DFT (LDA) predicts that Ni5Au3 (space group I4/mmm) has a N(E) within ~0.2 eV of EF of 1.584 states/eV per atom, a spin polarization P close to the Fermi level of -69.66 % and a maximum site-projected spin moment of 0.522 Bohr magnetons.

DFT-PBEsol predicts that MoB2 (molybdenum diboride) (space group P6_3/mmc) has a N(E) within ~0.2 eV of EF of 0.207 states/eV per atom.

DFT-PBEsol predicts that CuInO2 (copper indium oxide) (space group P3m1) has a N(E) within ~0.2 eV of EF of 0.428 states/eV per atom and a mean Fermi speed of 1.964 10⁵ m/s.

WC gives bcc titanium a N(E) within ~0.2 eV of EF of 2.153 states/eV per atom and a mean Fermi speed of 3.088 10⁵ m/s.

DFT-r2SCAN gives HfW2MoN4 (space group P-3m1) a N(E) within ~0.2 eV of EF of 0.333 states/eV per atom.

revPBE gives orthorhombic nickel germanide (space group Pnma) a N(E) within ~0.2 eV of EF of 0.298 states/eV per atom.

PW91 gives cubic perovskite lanthanum titanium trioxide a N(E) within ~0.2 eV of EF of 0.423 states/eV per atom.

DFT-r2SCAN gives a 2D slab of VTe2 (vanadium ditelluride) (remark: doubtful) a N(E) within ~0.2 eV of EF of 0.544 states/eV per atom and a maximum site-projected spin moment of 1.475 Bohr magnetons.

DFT-r2SCAN gives Ca2LaCP (space group P4mm) (at 4 GPa) (remark: doubtful: the cell's symmetry or starting geometry may have kept it from a lower structure) a N(E) within ~0.2 eV of EF of 0.252 states/eV per atom.

PBE+D3 predicts that Zn3As2 (zinc arsenide) (space group Pn-3m) has a N(E) within ~0.2 eV of EF of 0.188 states/eV per atom.

DFT (LDA) gives HfZrNiSi2 (space group I-4m2) a N(E) within ~0.2 eV of EF of 0.846 states/eV per atom.

DFT-PBEsol gives NbN (niobium nitride) (space group Fm-3m) a N(E) within ~0.2 eV of EF of 0.482 states/eV per atom and a mean Fermi speed of 8.530 10⁵ m/s.

LAK gives ZrTiGe2 (space group P2/m) a N(E) within ~0.2 eV of EF of 0.401 states/eV per atom and a mean Fermi speed of 4.155 10⁵ m/s.

DFT (LDA) gives dhcp aluminum (started as P63/mmc) a N(E) within ~0.2 eV of EF of 0.396 states/eV per atom, a polycrystalline shear modulus in the Voigt-Reuss-Hill approximation of 30.11 GPa, a VRH-averaged elastic modulus E of 80.57 GPa and an energy relative to fcc of 17.47 meV atom⁻¹. When Al (Fm-3m) is measured, the Young's modulus is 68 GPa. When Al (fcc, Fm-3m) is measured, the shear modulus is 25 GPa (298 K).

DFT-PBEsol predicts that MoSiC2 (space group P3m1) (+1% biaxial strain in the (10-10) plane) (remark: doubtful: the average over energy may be far from the value at the Fermi level itself, and can even change the other way) has a N(E) within ~0.2 eV of EF of 0.301 states/eV per atom.

WC gives LiAg2Al (space group P4/mmm) (+0.5% biaxial strain in the (001) plane) a N(E) within ~0.2 eV of EF of 0.255 states/eV per atom and a mean Fermi speed of 12.11 10⁵ m/s.

optB88-vdW predicts that ScV2N2Br (space group P-6m2) (+1.5% uniaxial strain along [1-100]) has a N(E) within ~0.2 eV of EF of 0.803 states/eV per atom, a strain energy of 2.142 meV atom⁻¹ and a uniaxial stress (tension positive) of 3.452 GPa.

DFT-r2SCAN gives OsTcO6 (space group P4/mmm) (+1.5% uniaxial strain along [001]) a N(E) within ~0.2 eV of EF of 0.291 states/eV per atom.

optB88-vdW predicts that NbW2Ge3Si3 (space group I4mm) has a N(E) within ~0.2 eV of EF of 0.270 states/eV per atom.

vdW-DF-C09 predicts that HfTiN (space group Cmmm) (+3% biaxial strain in the (001) plane) has a N(E) within ~0.2 eV of EF of 0.465 states/eV per atom.

DFT-PBEsol predicts that YNiO3 (yttrium nickelate) (space group R-3c) has a N(E) within ~0.2 eV of EF of 0.398 states/eV per atom.

PW91 predicts that TlBiO3 (space group Pm-3m) has a N(E) within ~0.2 eV of EF of 0.412 states/eV per atom.

DFT-PBE predicts that Ir3Te5Se (space group Cm) (+0.8% biaxial strain in the (010) plane) has a N(E) within ~0.2 eV of EF of 0.202 states/eV per atom, a strain energy of 1.643 meV atom⁻¹ and an average in-plane stress (tensile positive) of 1.378 GPa.

DFT-PBEsol predicts that TiW (space group Pm-3m) has a N(E) within ~0.2 eV of EF of 1.615 states/eV per atom and a mean Fermi speed of 4.610 10⁵ m/s.